{"formula": "rhombohedral lanthanum aluminate", "case": "iron interstitial (Fe_i)", "xc": "r²SCAN", "remark": "a lower state may be missing", "N_unpaired (q = +3)": 3, "N_unpaired (q = +2)": 2, "N_unpaired (q = +1)": 1, "N_unpaired (q = 0)": 0.0, "m_loc(Fe), q = +3, PAW-sphere projection [μB]": 2.46, "m_loc(Fe), q = +2, PAW-sphere projection [μB]": 1.82}